Calculated properties

[GGA-PBEsol] Zn3InScO6 (R3m): harmonic mean of the directional hole effective masses = 1.379 mₑ
[GGA-PBEsol] Lu3TaO7 (C2221): harmonic mean of the directional hole effective masses = 1.701 mₑ
[r²SCAN] anti-CdCl2-type dicesium oxide, (0001)-plane biaxial strain: -2.25%: harmonic mean of the directional hole effective masses = 2.341 mₑ
[revPBE] YTaO4 (P21), +2% biaxial strain in the (001) plane, other dimensions held: harmonic mean of the directional hole effective masses = 1.905 mₑ
[GGA-PBE] Ba2CaHf3O9 (Amm2) (remark: doubtful): harmonic mean of the directional hole effective masses = 1.296 mₑ
[GGA-PBE] ZrTi3O8 (Cm), +1.6% biaxial strain in the (100) plane (remark: doubtful): harmonic mean of the directional hole effective masses = 6.731 mₑ
[WC] KLiTe (P4/nmm), +3% equibiaxial strain in (001), other strain components zero (remark: doubtful): harmonic mean of the directional hole effective masses = 0.633 mₑ
[rev-vdW-DF2] Li4TaBiNb2O12 (R3): harmonic mean of the directional hole effective masses = 2.450 mₑ
[GGA-PBEsol] sodium metaniobate (R3m), +1.6% strain along the [0001] axis, no transverse cell relaxation (remark: doubtful): harmonic mean of the directional hole effective masses = 1.654 mₑ
[r²SCAN] LaLuTaNbO8 (P2), -1% biaxial strain in the (010) plane: harmonic mean of the directional hole effective masses = 2.022 mₑ, strain energy = 2.884 meV per atom, average in-plane stress (tensile positive) = -3.327 GPa
[GGA-PBE] HfZrGe2O8 (I-4), -0.8% biaxial strain in the (001) plane (remark: doubtful): harmonic mean of the directional hole effective masses = 1.480 mₑ
[r2SCAN+D3(BJ)-ATM] SbInSe2Te (R3m) (remark: doubtful: the gap is so narrow that the bands may be inverted): harmonic mean of the directional hole effective masses = 0.277 mₑ